With MACE-MPA-0 (machine-learned potential), we obtain for a neutral Al vacancy (site 3 of 4) in GaAl2As2Sb (P1) (48-atom cell, from the pure elements) an E_form of 2.0 eV. With HSE06+D3(BJ), we obtain for a neutral missing selenium atom (next to 3 Bi) in Bi2In2Se5 (P-3m1) (36-atom supercell, referenced to the pure elements) (remark: doubtful: it includes the strain energy of another functional's geometry) an E_form of 1.8 eV. With DFT-PBEsol, we obtain for a neutral O interstitial in Ti3Mo2Al2C3 (R3m) (40-atom cell, from the pure elements) an E_form of -3.7 eV. Calculations on a neutral missing hafnium atom (site 1 of 4) in ZrHf4S9Te (P3m1) (45-atom supercell, referenced to the pure elements) with rVV10 (remark: doubtful) yield an E_form of 3.9 eV. Calculations on a neutral germanium-on-selenium antisite (next to 3 In and 1 Sn) in SnGeIn4Se8 (R3m) (28-atom supercell, referenced to the pure elements) with DFT-HSE06 (remark: doubtful: it includes the strain energy of another functional's geometry) yield an E_form of 1.0 eV. With PBEsol+D3(BJ), we obtain for the neutral nitrogen self-interstitial in H2HgNCl (Pmma) (40-atom supercell, referenced to the pure elements) (remark: doubtful: it includes the strain energy of another functional's geometry) an E_form of 1.7 eV. With DFT-HSE06, we obtain for a neutral Nb vacancy in Nb2Cr3Si (P63/mmc) (36-atom cell, from the pure elements) (remark: doubtful: it includes the strain energy of another functional's geometry) an E_form of 5.5 eV. Calculations on a neutral missing zinc atom in InZnGeN3 (P21) (36-atom supercell, referenced to the pure elements) with DFT (LDA) (remark: doubtful: it includes the strain energy of another functional's geometry) yield an E_form of 5.2 eV. Calculations on a neutral As vacancy in In3AlP2As2 (C2) (32-atom cell, from the pure elements) with PET-OMAD-S+D3(BJ) (machine-learned potential) yield an E_form of 2.5 eV. Calculations on a neutral P vacancy in ScCu4P2 (P42/mnm) (28-atom cell, from the pure elements) with PET-OMat-S (machine-learned potential) yield an E_form of 2.0 eV. Calculations on a neutral F interstitial in Ca4GeSe5 (I4) (30-atom cell, from the pure elements) with SevenNet-l3i5 (machine-learned potential) yield an E_form of -2.8 eV. Calculations on a neutral platinum-on-zirconium antisite in PtV3Zr2 (P63/mmc) (36-atom supercell, referenced to the pure elements) with DFT (LDA) (remark: doubtful: it includes the strain energy of another functional's geometry) yield an E_form of 0.4 eV. Calculations on the neutral copper interstitial in RuBr3 (P63/mcm) (24-atom cell, Ru-rich growth conditions) with DFT-HSE06 (remark: doubtful: it includes the strain energy of another functional's geometry) yield an E_form of -0.5 eV. With PET-OMat-S (machine-learned potential), we obtain for a neutral In vacancy (next to 3 N and 1 P) in In4Al2N3P3 (Cm) (36-atom cell, from the pure elements) an E_form of 2.9 eV. Calculations on a neutral aluminum-on-gallium antisite (4-fold site) in Al4Ga3ZnCa2 (P-4m2) (30-atom supercell, referenced to the pure elements) with vdW-DF2 (remark: doubtful: it includes the strain energy of another functional's geometry) yield an E_form of -0.1 eV. With DFT-r2SCAN, we obtain for a neutral missing silicon atom (site 1 of 3) in Pt3TiCa2Si4 (P-4m2) (40-atom supercell, referenced to the pure elements) an E_form of 1.2 eV. With DFT-HSE06, we obtain for a neutral hafnium-on-titanium antisite in TiHfO4 (Pnc2) (24-atom supercell, referenced to the pure elements) (remark: doubtful) an E_form of -1.1 eV. With DFT-r2SCAN, we obtain for a neutral missing fluorine atom in Na3PoF (Pm-3m) (40-atom supercell, referenced to the pure elements) an E_form of 6.4 eV. Calculations on a neutral indium-on-calcium antisite in Sn2In3CoCa3 (P-62m) (27-atom supercell, referenced to the pure elements) with r²SCAN+rVV10 (remark: doubtful: it includes the strain energy of another functional's geometry) yield an E_form of 1.1 eV. With DFT-r2SCAN, we obtain for a neutral missing cerium atom in fluorite CeO2 (48-atom cell, O-rich growth conditions) (remark: doubtful: it includes the strain energy of another functional's geometry) an E_form of 7.0 eV. With DFT (LDA), we obtain for a neutral missing gold atom (site 4 of 5) in AlAgAu14 (P4/mmm) (32-atom supercell, referenced to the pure elements) (remark: doubtful: it includes the strain energy of another functional's geometry) an E_form of 1.0 eV. Calculations on a neutral tellurium-on-selenium antisite in K2Sb2SeTe3 (P1) (32-atom supercell, referenced to the pure elements) with DFT (LDA) yield an E_form of 0.3 eV. With r²SCAN+rVV10, we obtain for a neutral Zn vacancy in V4ZnC2S (P-6m2) (32-atom cell, from the pure elements) an E_form of 2.3 eV. With r²SCAN-L, we obtain for a neutral missing zinc atom in Zn4AgCa (F-43m) (24-atom supercell, referenced to the pure elements) (remark: doubtful: it includes the strain energy of another functional's geometry) an E_form of 0.1 eV.